compound & symmetry & method & result \\
\hline
La$_4$O$_{21}$PbRb$_3$Ta$_5$ & P2$_1$/m & r2SCAN & shear modulus μ 23 GPa; modulus of elasticity in tension 59 GPa \\
C$_8$TaTi$_7$ & Fm$\bar{3}$m & r2SCAN & mean atomic volume 10.3 A^3/atom \\